Crystal & Case & Functional & Remark & Harmonic frequency ω [cm^-1] \\
\hline
hydroxylated α-Al2O3(0001), with 15.3 bridging OH per nm² & band of the C-O stretch of CO bonded to Ru (the lower in wavenumber of 2 such; one mode per cell) at the reacting site after the step Ru(chd)(CO)3 → Ru(chd)(CO)2* + CO (chd = 1,3-cyclohexadiene), 1.4 nm² cell & rev-vdW-DF2 & such values missed their lab check in r2SCAN+rVV10; the product may have lower forms & 1910 \\